Simulation summary

Crystal, System, Method, Ionization energy [eV]
SnO, sheet, DFT-PBE, 5.17